Calculated properties

1. orthorhombic FeS2, at 4 GPa: TASK theoretical bandgap energy 1.34 eV
2. ScTe (#187): DFT-r2SCAN mass per unit volume 5.620 g/cc, mean nearest-neighbor separation 2.964 Å, a-axis length 3.926 Å, length of lattice vector c 3.819 Å, minimum nearest-neighbour distance for Sc 2.964 Å [experiment: ScTe (hexagonal, P63/mmc): density 5.65 g/cm³ (298 K)]
3. Ba2Nb2O7 (C2/m), +1.5% uniaxial strain along [010]: DD-RSH-CAM theoretical bandgap energy 7.68 eV
4. Mg2Cd2ZnTe5 (I-4m2): DFT (LDA) CBM effective mass 0.10 m0